Calculated properties

hydroxylated MgO(111) surface with 13.1 bridging OH groups per nm², surface Mg atom (bonded to 5 O; 1.1 Å below the adsorbate-free surface's top heavy atom; one of 2 alike) beside intact adsorbed SiCl4, coverage = 1.09/nm2
functional: r2SCAN+rVV10
remark: a bond of the surface opens
smallest bonded Mg–O distance: 1.97 angstrom
largest bond length d(Mg–O): 2.08 angstrom